{"formula": "BaBi3", "sg": "Pm-3m", "case": "(331) surface", "xc": "r2SCAN+rVV10", "work function [eV]": 3.1}
{"formula": "RaCa2O3", "sg": "P-3m1", "xc": "r²SCAN", "a-axis lattice thermal conductivity at 300 K (r2SCAN, phonon BTE) [W/m·K]": 3.21, "lattice thermal cond. κ_latt ∥ b (T = 300 K, r2SCAN, Boltzmann eq.) [W/m·K]": 3.21, "lattice thermal conductivity κ_L in the c direction at 300 K from the phonon BTE with the r2SCAN functional [W/m·K]": 2.34, "phonon mean free path at 50% cumulative lattice thermal conductivity at 300 K (BTE, r2SCAN) [nm]": 7.4, "lattice contribution to the thermal conductivity at 300 K (directional average, single isotope per element, r2SCAN + BTE) [W/m·K]": 2.92, "τ_4ph⁻¹/τ_tot⁻¹ for heat-carrying modes (r2SCAN-BTE, T = 300 K) [%]": 10.4}
{"formula": "Sr2Ga intermetallic", "sg": "C2/m", "case": "(201) surface", "xc": "r2SCAN+rVV10", "surface energy σ [J/m²]": 0.5}
{"formula": "Ge4 S1 Se3", "sg": "P-1", "xc": "r2SCAN+rVV10", "shear elastic modulus [GPa]": 21, "modulus of elasticity [GPa]": 51}
{"formula": "vanadium fluoride (V2F7)", "sg": "C2/c", "xc": "r2SCAN+U", "bulk modulus K [GPa]": 27}
{"formula": "sodium barium boride (NaBaB12)", "sg": "Fm-3m", "xc": "r²SCAN", "total magnetic moment per atom [μ_B/atom]": 0.0}
{"formula": "PdCu5Al2 intermetallic", "sg": "P4/mmm", "case": "(110) surface", "xc": "r²SCAN", "work function [eV]": 4.8}
{"formula": "Cu3 Si1 Te4(101) surface", "sg": "I-42m", "xc": "r²SCAN", "surface energy σ [J/m²]": 0.4}
{"formula": "potassium silver hafnium telluride (KAgHfTe3)", "sg": "P2_1/m", "xc": "r²SCAN", "heat of formation [eV/atom]": -0.9}
{"formula": "As3 Nb1 O8", "sg": "Pc", "xc": "r2SCAN+rVV10", "total magnetic moment per atom [μ_B/atom]": 0.0}
{"formula": "silver beryllium tin sulfide (Ag2BeSnS4)", "sg": "I-42m", "xc": "r²SCAN", "a-axis lattice thermal conductivity at 300 K (r2SCAN, phonon BTE) [W/m·K]": 1.30, "lattice thermal cond. κ_latt ∥ b (T = 300 K, r2SCAN, Boltzmann eq.) [W/m·K]": 1.30, "lattice thermal conductivity κ_L in the c direction at 300 K from the phonon BTE with the r2SCAN functional [W/m·K]": 0.76, "phonon mean free path at 50% cumulative lattice thermal conductivity at 300 K (BTE, r2SCAN) [nm]": 6.9, "lattice contribution to the thermal conductivity at 300 K (directional average, single isotope per element, r2SCAN + BTE) [W/m·K]": 1.13, "τ_4ph⁻¹/τ_tot⁻¹ for heat-carrying modes (r2SCAN-BTE, T = 300 K) [%]": 27.0}
{"formula": "Sr2Pd3Bi5 intermetallic", "sg": "Ibam", "xc": "r2SCAN+rVV10, with independent particles", "film k at 193 nm": 1.91, "film n at 193 nm": 1.21}
{"formula": "Cs4 P2 Se9(11-1) surface", "sg": "C2/c", "xc": "r2SCAN+rVV10", "surface energy σ [J/m²]": 0.3}
{"formula": "Cu2 Se2 Sn1 Te2 Zn1", "sg": "C2", "xc": "HSE", "calculated minimum direct band gap [eV]": 0.57}
{"formula": "AsPO5", "sg": "P212121", "xc": "r2SCAN+rVV10", "calculated bandgap [eV]": 3.3}
{"formula": "P1 Rb1 Se3", "sg": "P3_121", "xc": "HSE", "calculated minimum direct band gap [eV]": 1.92}
{"formula": "Zn2VN3", "sg": "Cmc21", "xc": "r²SCAN", "a-axis lattice thermal conductivity at 300 K (r2SCAN, phonon BTE) [W/m·K]": 27.16, "lattice thermal cond. κ_latt ∥ b (T = 300 K, r2SCAN, Boltzmann eq.) [W/m·K]": 26.98, "lattice thermal conductivity κ_L in the c direction at 300 K from the phonon BTE with the r2SCAN functional [W/m·K]": 28.60, "phonon mean free path at 50% cumulative lattice thermal conductivity at 300 K (BTE, r2SCAN) [nm]": 286.8, "lattice contribution to the thermal conductivity at 300 K (directional average, single isotope per element, r2SCAN + BTE) [W/m·K]": 28.56, "τ_4ph⁻¹/τ_tot⁻¹ for heat-carrying modes (r2SCAN-BTE, T = 300 K) [%]": 6.2}
{"formula": "copper zinc aluminum sulfide (CuZn2AlS4)", "sg": "I-4", "xc": "HSE", "heat of formation [eV/atom]": -1.0}
{"formula": "magnesium hafnium nitride (MgHf3N4)", "sg": "Pm-3m", "xc": "r²SCAN", "density [g cm⁻³]": 11.33, "energy relative to competing phases [meV per atom]": -18, "cohesive energy of the solid [eV/atom]": 6.82, "DOS at E_F [per eV per atom]": 0.14}
{"formula": "hafnium zirconium silicide (HfZr2Si2)", "sg": "P4/mbm", "case": "(210) surface", "xc": "r²SCAN", "surface energy σ [J/m²]": 2.3}
{"formula": "Ag4SbSe5", "sg": "I4/m", "xc": "r²SCAN", "total magnetic moment per atom [μ_B/atom]": 0.0}
{"formula": "hafnium gallium carbide (Hf4GaC2)", "sg": "Cmcm", "xc": "r²SCAN", "clean-limit coherence length [nm]": 1457, "intrinsic London penetration depth calculated with r²SCAN [nm]": 63, "λ⟨ω²⟩ (r2SCAN) [meV²]": 487, "logarithmic moment ω_log of the Eliashberg spectral function at the r2SCAN level [meV]": 22.0}
{"formula": "AgMg2InS4", "sg": "Pmn21", "xc": "r2SCAN+rVV10", "density [g cm⁻³]": 3.55, "energy relative to competing phases [meV per atom]": 28, "cohesive energy of the solid [eV/atom]": 3.82}
{"formula": "potassium sodium molybdenum oxide (K3NaMo2O8)", "sg": "C2/c", "xc": "r2SCAN+rVV10", "shear elastic modulus [GPa]": 20, "modulus of elasticity [GPa]": 49}